According to HISS, a Si dangling bond (backed by two Ge and one Si) with added Br near the interface of HfO2/SiO2 on Si0.75Ge0.25(001) strained to Si (in Si0.75Ge0.25, 0.6 Å from interface 4 (lower (001) face of Si0.75Ge0.25, against SiO2)) (remark: one site in one model; shallow levels aren't counted; a lower structure may be missing) has a stable charge across the gap of Si0.75Ge0.25 of 0.00 e.
At the HISS level, a Si dangling bond (backed by three Si, a centre of the Pb family) with added H near the interface of Si0.75Ge0.25(110)/SiO2 interface with Si0.75Ge0.25 pseudomorphically strained to Si (depth in Si0.75Ge0.25 = 1.0 Å, relative to interface 1) (remark: one site in one model; shallow levels aren't counted; a lower structure may be missing) shows a stable charge across the gap of Si0.75Ge0.25 of 0.00 e.